Simulation summary

luzonite Ga3AlAs4 (P-43m), Nb on Al's site, an ordered alloy
functional: r²SCAN with HSE06 band edges
0–0 transition energy for electron capture starting from charge state +1: 1.25 eV
structural relaxation energy after a defect of charge +1 captures an electron: 0.10 eV
emission FWHM at 300 K for electron capture in charge state +1: 0.17 eV

InAlP<sub>2</sub> (P-4m2), Mn dopant on an Al site
functional: DD-RSH-CAM
remark: this method missed its lab check on levels
0–0 transition energy for electron capture starting from charge state 0: 2.11 eV
structural relaxation energy after a defect of charge 0 captures an electron: 0.13 eV
mean phonon energy ħω for electron capture at q = 0: 34 meV
lower bound on the Huang–Rhys factor S for electron capture in charge state 0: 3.8
configuration-coordinate crossing-point barrier for electron capture by the 0 charge state: 7.43 eV
emission maximum assuming radiative electron capture by a center of charge 0: 1.98 eV

zinc-blende GeSi, S dopant on a Ge site
functional: HSE06 hybrid DFT
0–0 transition energy for electron capture starting from charge state +2: 0.71 eV

InAl<sub>3</sub>As<sub>4</sub> (P-43m), Ca dopant on an Al site, atomically ordered alloy
functional: HSE06 hybrid DFT
remark: not converged with the cell's size; not checked against measurements
0–0 transition energy for electron capture starting from charge state 0: 1.93 eV
structural relaxation energy after a defect of charge 0 captures an electron: 0.26 eV
mean phonon energy ħω for electron capture at q = 0: 25 meV
lower bound on the Huang–Rhys factor S for electron capture in charge state 0: 10.6
configuration-coordinate crossing-point barrier for electron capture by the 0 charge state: 2.61 eV
emission maximum assuming radiative electron capture by a center of charge 0: 1.66 eV

HfZrO<sub>4</sub> (HZO) (Cmmm), interstitial Pt atom
functional: r²SCAN with HSE06 band edges
remark: a lower state may be missing
0–0 transition energy for electron capture starting from charge state +1: 2.81 eV
structural relaxation energy after a defect of charge +1 captures an electron: 1.51 eV
mean phonon energy ħω for electron capture at q = +1: 53 meV
lower bound on the Huang–Rhys factor S for electron capture in charge state +1: 28.2
configuration-coordinate crossing-point barrier for electron capture by the +1 charge state: 0.28 eV
emission FWHM at 300 K for electron capture in charge state +1: 0.76 eV

Zn<sub>4</sub>SeS<sub>3</sub> (P-43m), Ba dopant on a Zn site, atomically ordered alloy
functional: DD-RSH-CAM
0–0 transition energy for electron capture starting from charge state +1: 3.35 eV
structural relaxation energy after a defect of charge +1 captures an electron: 0.67 eV
mean phonon energy ħω for electron capture at q = +1: 27 meV
lower bound on the Huang–Rhys factor S for electron capture in charge state +1: 24.9
configuration-coordinate crossing-point barrier for electron capture by the +1 charge state: 2.66 eV
emission maximum assuming radiative electron capture by a center of charge +1: 2.67 eV

MgZnSe<sub>2</sub> (P-4m2), P dopant on a Se site, atomically ordered alloy
functional: HSE06 hybrid DFT
remark: not checked against measurements
0–0 transition energy for electron capture starting from charge state 0: 1.93 eV
structural relaxation energy after a defect of charge 0 captures an electron: 0.52 eV
mean phonon energy ħω for electron capture at q = 0: 33 meV
lower bound on the Huang–Rhys factor S for electron capture in charge state 0: 15.7
configuration-coordinate crossing-point barrier for electron capture by the 0 charge state: 0.95 eV
emission maximum assuming radiative electron capture by a center of charge 0: 1.41 eV

GaAl<sub>7</sub>N<sub>8</sub> (Cm), Pd dopant on a Ga site, atomically ordered alloy
functional: DD-RSH-CAM
0–0 transition energy for electron capture starting from charge state 0: 3.04 eV
structural relaxation energy after a defect of charge 0 captures an electron: 0.59 eV
mean phonon energy ħω for electron capture at q = 0: 86 meV
lower bound on the Huang–Rhys factor S for electron capture in charge state 0: 6.9
configuration-coordinate crossing-point barrier for electron capture by the 0 charge state: 2.52 eV
emission maximum assuming radiative electron capture by a center of charge 0: 2.44 eV

Ge<sub>4</sub>Se<sub>3</sub>S (P-1), interstitial Pt atom, atomically ordered alloy
functional: r²SCAN+rVV10 with HSE06 band edges
remark: a lower state may be missing
0–0 transition energy for electron capture starting from charge state +2: 1.08 eV
structural relaxation energy after a defect of charge +2 captures an electron: 0.46 eV
mean phonon energy ħω for electron capture at q = +2: 14 meV
lower bound on the Huang–Rhys factor S for electron capture in charge state +2: 32.9
configuration-coordinate crossing-point barrier for electron capture by the +2 charge state: 0.20 eV
emission FWHM at 300 K for electron capture in charge state +2: 0.37 eV

Si<sub>2</sub>CN<sub>4</sub> (silicon carbodiimide nitride) (Aea2), Ca dopant on a Si site
functional: HSE06 hybrid DFT
0–0 transition energy for electron capture starting from charge state -1: 4.11 eV
structural relaxation energy after a defect of charge -1 captures an electron: 1.13 eV
mean phonon energy ħω for electron capture at q = -1: 91 meV
configuration-coordinate crossing-point barrier for electron capture by the -1 charge state: 1.95 eV
emission maximum assuming radiative electron capture by a center of charge -1: 2.97 eV
emission FWHM at 300 K for electron capture in charge state -1: 0.78 eV

Ge (germanium), substitutional Cl impurity
functional: DD-RSH-CAM
remark: an unsure finite-size correction; a charge may not be stable; not converged with the cell's size; this method missed its lab check on levels
0–0 transition energy for electron capture starting from charge state 0: 0.42 eV

GaAlSb<sub>2</sub> (P-4m2), Cr dopant on a Ga site, atomically ordered alloy
functional: r²SCAN+rVV10 with HSE06 band edges
remark: this method missed its lab check on levels
zero-phonon transition energy for hole capture by the q = -1 defect: 0.59 eV

Al<sub>7</sub>BN<sub>8</sub> (Cm), Cd dopant on an Al site, ordered-alloy cell, site 4b, N coordination number 4, mean interatomic distance to these N atoms 1.90 Å
functional: r²SCAN with HSE06 band edges
remark: this method missed its lab check on levels
0–0 transition energy for electron capture starting from charge state 0: 3.85 eV
structural relaxation energy after a defect of charge 0 captures an electron: 0.38 eV
mean phonon energy ħω for electron capture at q = 0: 92 meV
lower bound on the Huang–Rhys factor S for electron capture in charge state 0: 4.1
configuration-coordinate crossing-point barrier for electron capture by the 0 charge state: 7.88 eV
emission FWHM at 300 K for electron capture in charge state 0: 0.45 eV

ferroelectric lithium tantalate, Co dopant on a Li site
functional: r²SCAN with HSE06 band edges
remark: this method missed its lab check on levels
0–0 transition energy for electron capture starting from charge state +3: 4.09 eV
structural relaxation energy after a defect of charge +3 captures an electron: 0.76 eV
mean phonon energy ħω for electron capture at q = +3: 71 meV
lower bound on the Huang–Rhys factor S for electron capture in charge state +3: 10.6
configuration-coordinate crossing-point barrier for electron capture by the +3 charge state: 3.67 eV
emission FWHM at 300 K for electron capture in charge state +3: 0.58 eV

ferroelectric orthorhombic hafnia, interstitial Fe atom
functional: HSE06 hybrid DFT
remark: a lower state may be missing; this method missed its lab check on levels
zero-phonon transition energy for hole capture by the q = +1 defect: 3.21 eV
lattice relaxation energy for hole capture by the +1 charge state: 0.99 eV
⟨ħω⟩ (h⁺ capture, initial q = +1): 61 meV
Huang–Rhys factor S (lower bound, hole capture, q = +1): 16.1
crossing-point barrier for nonradiative multiphonon hole capture by the center in charge state +1: 1.24 eV
PL peak position for radiative hole capture by the +1 charge state: 2.22 eV

Mg3CdTe4 (P-43m), interstitial Ta, an ordered alloy
functional: HSE06 hybrid DFT
remark: a lower state may be missing; this method missed its lab check on levels
zero-phonon transition energy for hole capture by the q = +1 defect: 1.84 eV
lattice relaxation energy for hole capture by the +1 charge state: 0.42 eV
⟨ħω⟩ (h⁺ capture, initial q = +1): 18 meV
Huang–Rhys factor S (lower bound, hole capture, q = +1): 22.6
crossing-point barrier for nonradiative multiphonon hole capture by the center in charge state +1: 1.21 eV
PL peak position for radiative hole capture by the +1 charge state: 1.42 eV